Calculated properties

## AsS2Sb2(110) surface (C2/m), 7.3 Å film
GGA-PBEsol results
mean distance to the nearest neighbour: 2.474 Å
distance between the film's outermost nuclei: 9.015 Å
shortest distance between two atoms: 2.415 Å

## CuPt-ordered AsGa2Sb(11-20) surface, 8.3 Å film
revPBE results
ionization energy: 4.5 eV